crystal	symmetry	method	average volume per atom [Å³/atom]
triclinic RaFe₂I₈	P1̄, #2	r2SCAN+U+rVV10	44.5